DFT results

| Formula | Space group | Case | Functional | Result |
|---|---|---|---|---|
| O9Pb3Ti2Zr | Pmm2 | +2% (001) biaxial strain | PBE | energy relative to the unstrained cell 3.346 meV/atom; mean in-plane stress, positive in tension 1.903 GPa |
| NbO8Zr3 | Amm2 | - | SevenNet-l3i5 (machine-learned potential) | lowest optical phonon at the zone centre (negative if imaginary) 72.51 cm⁻¹ |
| BN | - | two-dimensional (2D) nanosheet, biaxial strain ε∥ = +1.5% | PBEsol | mean distance to the nearest neighbour 1.468 Å; height between the outermost atoms 0.000 Å; shortest distance from B to its first shell of neighbours 1.468 Å; longest distance from B to its first shell of neighbours 1.468 Å |
| Pb2SSe2Sn2Te | P4/mmm | -0.75% (100) biaxial strain | PET-OMat-S (machine-learned potential) | energy relative to the unstrained cell 0.790 meV/atom; mean in-plane stress, positive in tension -0.590 GPa |
| MgO4Se | Cmcm | - | r2SCAN | volume 12.1 Å³/atom |
| PtNiSi | P63/mmc | - | SevenNet-l3i5 (machine-learned potential) | shear modulus (Hill average) 51.41 GPa; Young's modulus (Hill average) 143.8 GPa; elastic constant C11 367.5 GPa; elastic constant C12 239.9 GPa; elastic constant C13 197.2 GPa; elastic constant C33 229.0 GPa |
| Sb4ScY | Amm2 | P = 1 GPa | PBE | volume 25.6 Å³/atom |
| Ga5AlN6 | R3 | - | GFN1-xTB (tight binding) | volume 12.8 Å³/atom |